DFT results

crystal  system  functional  remark  result
CCCH2CHC(O)O adsorbed on the Ir(100) surface  -  rev-vdW-DF2  -  d_min(C–Ir), adsorbate C to surface Ir 1.96 Å; d_min(O–Ir), adsorbate O to surface Ir 2.11 Å; largest C-C bond length inside the adsorbate 1.52 Å; largest C-O bond length inside the adsorbate 1.34 Å
SiMe3(NMe2) adsorbed on bare IrO2(110)  intact molecule, surface coverage 0.83 nm^-2  r2SCAN+rVV10  distant slab atoms move, so it may depend on the cell's size; the thin slab distorts; at best metastable, as a reacted form is lower in r2SCAN+rVV10  d_min(C_ads-Ir_surf) 2.42 Å; d_min(N_ads-Ir_surf) 2.25 Å; d_min(H_ads-Ir_surf) 1.85 Å; largest change in Si-N bond length on adsorption 0.129 Å; largest change in C-H bond length on adsorption 0.051 Å; largest change in C-N bond length on adsorption 0.048 Å